Computed values

crystal, symmetry, case, functional, remark, result
WCoNi2, I4/mmm, "aluminum-on-nickel substitution (AlNi), 1 in 18", GGA-PBEsol, -, density of states within about 0.4 eV of the Fermi level 0.760 states/eV per atom
B2 YbIn, -, "neutral helium interstitial (He_i), 32-atom cell", r²SCAN, "doubtful: the average over energy may be far from the value at the Fermi level itself, and can even change the other way", density of states within about 0.4 eV of the Fermi level 4.813 states/eV per atom
La2Pd6In, P-3m1, -, r²SCAN, -, formation energy -0.79 eV per atom
VFePtPd, I-4m2, -, vdW-DF2, doubtful: it includes the strain energy of another functional's geometry, formation energy -0.19 eV per atom